Computed values

crystal  symmetry  theory  remark  E<sub>form</sub> [eV atom⁻¹]
V<sub>2</sub>Ta<sub>3</sub>W<sub>2</sub>C<sub>7</sub> (vanadium tantalum tungsten carbide)  R3m  SG4  doubtful: it includes the strain energy of another functional's geometry  -0.36
Ni<sub>5</sub>Si<sub>3</sub> (nickel silicide)  Cmmm  r2SCAN-L  doubtful: it includes the strain energy of another functional's geometry  -0.38
Ti5TaSiC3  P3m1  DFT-LDA  -  -0.57
LiCu2TaSeS3  Ima2  r2SCAN meta-GGA  -  -0.91
GeTa<sub>4</sub>C<sub>4</sub>Sn  I-4  DFT (PBEsol)  -  0.44
YbMn<sub>2</sub>Ga<sub>2</sub> intermetallic  I4/mmm  DFT (PBEsol)  not the ground state  -0.17
Zr3GaN  Cmcm  PET-OMAD-S (machine-learned potential)  -  -1.18
TaW<sub>7</sub> intermetallic  P4/mmm  HSE06 hybrid DFT  doubtful: it includes the strain energy of another functional's geometry  -0.06
Mn<sub>8</sub>Ge (manganese germanide)  I4/mmm  r2SCAN meta-GGA  doubtful: a missing or small moment may come from starting with too little spin, or none  0.42
Fe<sub>4</sub>Mn<sub>2</sub>SiGe  P4/mmm  DFT (PBEsol)  -  -0.29
TlCrF<sub>6</sub> (thallium chromium fluoride)  R-3  HSE06 hybrid DFT  -  -2.45
YIr<sub>2</sub>Zn<sub>3</sub> intermetallic  P6/mmm  DFT-LDA  doubtful: it includes the strain energy of another functional's geometry  -0.42